Calculated properties

crystal  space group  system  theory  remark  result
Mg3CdTe4  P-4m2  -  r2SCAN+rVV10 with HSE06 band edges  -  p-type Fermi-level pinning energy relative to the valence band maximum 0.21 eV; depth of the n-type pinning level below EC 0.21 eV
Heusler Ni₂ZrIn  Fm-3m, #225  (100) slab, top layer ZrIn, then 2 Ni and, on the other side, top layer 2 Ni, then ZrIn  r²SCAN  -  average surface energy 2.05 J/m²; mean direction-averaged surface stress (tensile positive) 2.2 N/m
Ti₃GeO₈  C222, #21  V(O), site 4h at 0 0.3 0.5, in the growth that favours it most  r2SCAN with HSE06 band edges  further charges may be stable  energy of formation for net charge +2 with the electron chemical potential at the VBM -4.89 eV; energy of formation for net charge 0 with the electron chemical potential at the VBM 2.56 eV
CsCN3O6  P21/c  (001) surface, ending in O (out of NO) over N (out of NO), O, NO, O, CsC, O, N, 2 O, N, O, CsC, O, NO, O, NO, NO and O, from the bulk band edges  HSE  -  ionization potential 7.65 eV
AgAlSeS  Cc, #9  (110) slab, top layer S, then Al, from the bulk band edges  r²SCAN  -  ionization potential 6.23 eV
Y₄TiO₄Se₄  C2/m, #12  V(O), site 4i at 0.32 0 0.59, in the growth that favours it most  r2SCAN with HSE06 band edges  further charges may be stable; By its imaginary polar vibration the perfect crystal would distort at 0 K, and these numbers are for the undistorted form  formation energy (EF = Eg/2) -0.30 eV
Mg(OH)F  Pnma, #62  (100) slab, top layer O, then H, from the bulk band edges  HSE  -  E_vac − E_CBM 0.57 eV
C₄H₄CdCl₂N₆  C2/c, #15  -  r2SCAN+rVV10  -  exfoliation energy (E_exf) 26.8 meV/Å^2; E_exfol/atom 34 meV atom⁻¹; ionisation energy of the monolayer 7.29 eV; electron affinity of an isolated layer 2.78 eV; monolayer thickness t (top to bottom atomic plane) 10.56 Å
Cu2ScInO4  P-3m1  Sc vacancy  HSE  -  charge-state transition level (2-/3-) referenced to the VBM 1.00 eV; charge-state transition level (2-/3-) under the CBM 1.11 eV
Al₂GeO₅  Cmcm, #63  (110) slab, top layer 2 O, then O  r²SCAN  -  surface formation energy 1.12 J/m²
CaGe4O9  C2  (001) surface, ending in O over Ge, from the bulk band edges  HSE  -  E_vac − E_CBM 3.86 eV
Fe₇Co  Immm, #71  neutral V(Fe), site 4j at 0.5 0 0.13, Fe-rich  r²SCAN  -  E_f 1.98 eV
Zn₂GaPN₄  I-4, #82  Nᵢ  r2SCAN with HSE06 band edges  -  unpaired electron count at charge +2 1; unpaired electron count at charge +1 2; unpaired electron count at charge 0 1; unpaired electron count at charge -1 0.00
Ca₂VN₃  C2/c, #15  (001) slab, top layer N, then Ca, from the bulk band edges  r²SCAN  -  E_vac − E_CBM 2.73 eV
Fe₅CoGe₆  P2/m, #10  (100) slab, top layer a half-occupied layer of FeCo, then FeGe₃  r²SCAN  -  sphere-integrated magnetisation of the outermost iron atoms 2.75 μB; sphere-integrated magnetisation of the outermost cobalt atoms 1.51 μB
GeS₂  P4₂/nmc, #137  -  r2SCAN+rVV10 with HSE06 band edges  only lower bounds  p-type Fermi-level pinning energy relative to the valence band maximum -0.67 eV; depth of the n-type pinning level below EC -0.41 eV
AlSb  -  Sn(Sb)  HSE  further charges may be stable  charge-state transition level (0/-) referenced to the VBM 0.30 eV; charge-state transition level (0/-) under the CBM 1.47 eV
BaCoP₂O₇  P-1, #2  (100) slab, top layer O, then O and BaCoO, from the bulk band edges  HSE  -  ionization potential 7.29 eV
Sc3CuO  Cmcm  (010) surface, ending in half a plane of Sc over 2 O and, on the other side, ending in half a plane of Sc over 2 Sc  r²SCAN  -  average surface energy 1.47 J/m²; mean direction-averaged surface stress (tensile positive) 0.1 N/m
anti-K2NiF4-type Sr₄P₂O  -  (101) slab, top layer SrO, then Sr, from the bulk band edges  r2SCAN+rVV10  -  ionization potential 2.45 eV
Zr₄CoP  P4/mcc, #124  (100) slab, top layer a half-occupied layer of P, then Zr  r²SCAN  -  surface formation energy 1.59 J/m²
2H delafossite CuAlO₂  -  Al(Cu)  HSE  -  charge-state transition level (-/2-) referenced to the VBM 3.41 eV; charge-state transition level (-/2-) under the CBM 0.09 eV
wurtsalt ZnZrN₂  -  Li(Zn)  HSE  -  charge-state transition level (0/-) referenced to the VBM 0.00 eV; charge-state transition level (0/-) under the CBM 3.21 eV
Rb₂Na₃ReO₆  C2/m, #12  V(Rb), in the growth that favours it most  r2SCAN with HSE06 band edges  -  formation energy (EF = Eg/2) 0.93 eV